Computed values

According to revTPSS, B2 HoRh has an E_form of -0.8 eV atom⁻¹. When it is measured, the formation enthalpy is -174 kJ/mol (298 K, high temperature calorimetry).